First-principles data

At the WC level, ordered In$_{0.5}$Sc$_{0.5}$N (space group P3m1, no. 156) (remark: doubtful: it includes the strain energy of another functional's geometry) shows an energy per atom referenced to the P$\bar{3}$m1-ordered phase with 50% unlike pairs of 16.59 meV/atom. At the HSE06 level, ScVTa$_2$O$_8$ (space group P2, no. 3) (biaxial ε$_∥$ = -3%, (001) plane) shows a computed energy gap of 2.77 eV.